First-principles data

Sc8Ni2Zn (C2/m) by r2SCAN => Sc 3d orbital occupancy per atom 1.9, Sc 3d-band center vs. EF (occupied states) -1.26 eV, Ni 3d orbital occupancy per atom 8.9, Ni 3d-band center vs. EF (occupied states) -2.36 eV, Zn 3d orbital occupancy per atom 9.9, Zn 3d-band center vs. EF (occupied states) -6.93 eV